Calculated properties

Compound; Space group; Functional; Remark; Total-energy difference E − E(ordered I4) [meV atom⁻¹]
Sr2TaNbN2O4; P4cc, #103; MS1; doubtful: it includes the strain energy of another functional's geometry; -0.908